Computed values

Fe3Pt2Pd (Imma), treated as non-magnetic | DFT-r2SCAN | average DOS within approximately ±0.4 eV of the Fermi level 1.917 states/eV per atom | ΔE relative to the FM-initialized calculation 1544 meV per Fe atom
NiBi2O6 (P4_2/mnm), treated as non-magnetic | WC | average DOS within approximately ±0.4 eV of the Fermi level 0.456 states/eV per atom
La2Mn4RhB4 (Fmmm) | DFT-PBEsol | average DOS within approximately ±0.4 eV of the Fermi level 0.679 states/eV per atom | DOS spin polarization near EF -23.10 % | highest spin magnetic moment among all atomic sites 1.734 Bohr magnetons
FePt2Zn (Pmmm), UUD spin structure | DFT-PBEsol | average DOS within approximately ±0.4 eV of the Fermi level 0.809 states/eV per atom | DOS spin polarization near EF -7.56 % | highest spin magnetic moment among all atomic sites 3.032 Bohr magnetons | energy referenced to the calculation started from parallel spins 98.28 meV per Fe atom